DFT results

Calculations on the reaction CNH* → NH* + C* on Si-terminated hexagonal MoSi2(10-11) with harmonic transition-state theory on rev-vdW-DF2 (remark: this method missed its lab check on barriers) yield a decadic logarithm of the forward rate coefficient in s⁻¹ at 200 °C of -1.3, a decadic logarithm of the forward rate coefficient in s⁻¹ at 300 °C of 1.3, a decadic logarithm of the forward rate coefficient in s⁻¹ at 400 °C of 3.1 and a base-10 logarithm of the per-site reverse rate constant in s⁻¹ at 300 °C and unit coverages of -4.3. With harmonic transition-state theory on r2SCAN+rVV10//rev-vdW-DF2, we obtain for the reaction Ru(EtCp)2* + O* → Ru(EtCp)* + cyclo[C(CH2CH3)(O)CHCHCHCH]* on Ru(0001) precovered with 5.0 O per nm² (1.59 nm² cell) (remark: the same calculation in rev-vdW-DF2 missed its lab check on clean surfaces' barriers; DFT didn't follow the whole path; may be too fast, as any rise to the separated fragments isn't counted) a log10 of the forward rate constant in s⁻¹ at 200 °C, per site at unit coverages of -11.9, a log10 of the forward rate constant in s⁻¹ at 300 °C, per site at unit coverages of -7.7 and a log10 of the forward rate constant in s⁻¹ at 400 °C, per site at unit coverages of -4.7.